formula & space group & system & theory & remark & spin-up minus spin-down electron count in the atom's Voronoi cell [electrons] \\
\hline
ferroelectric orthorhombic hafnium dioxide & - & La_Hf-F_O, charge -1, spin 1/2, on the O site with 3 Hf at a mean 2.10 Å, about C1 symmetry, nucleus: Hf with 7 O at 2.03 to 2.26 Å, 5.74 Å from the atom with the most spin & r2SCAN on HSE06 geometries & this charge is never the stable one; the electron may be partly the host's own & 0.004 \\
4H-silicon carbide & - & O_C-C_Si, 4H polytype, charge +1, spin 1/2, on the hexagonal site of C and the quasi-cubic site of Si, about Cs symmetry, nucleus: C with 3 C at 1.56 to 1.57 Å, part of the defect and with the most spin & r2SCAN on HSE06 geometries & - & 0.591 \\
diamond cubic Si & Fd-3m & Te on Si's site next to interstitial F, charge 0, spin 1/2, about C3v symmetry, nucleus: Si with 4 Si at 2.35 to 2.36 Å, 5.79 Å from the atom with the most spin, mean of 6 alike & r2SCAN on HSE06 geometries & the cell is far too small for this state; sensitive to the k-mesh & 0.007 \\
monoclinic ZrO2 & P21/c & Ge on Zr's site next to Nb on Zr's site, charge -2, spin 1/2, about C1 symmetry, nucleus: Zr with 7 O at 2.05 to 2.28 Å, 3.42 Å from the atom with the most spin & PBEsol on HSE06 geometries & - & 0.015 \\